Computed values

Formula	Case	Method	Remark	E_a for desorption of the gaseous product (Arrhenius, 250 °C) [eV]	log10 of the first-order rate constant for desorption of the gaseous product in s⁻¹ at 250 °C
methylated amorphous SiO2 as a model for SiOCH, with 2.8 Si–CH3 nm⁻² and 1.4 OH nm⁻²	reaction O-H* + Ru(EtCp)2 → O-Ru(EtCp)* + EtCpH (Ru(EtCp)2 = bis(ethylcyclopentadienyl)ruthenium), 1.45 nm² periodic slab, gas held at 10 Pa	transition-state theory on ωB97M-V//r²SCAN+rVV10	not checked against measurements; one patch of a glass that a learned potential made; the slab may have a lower form	1.46	5.2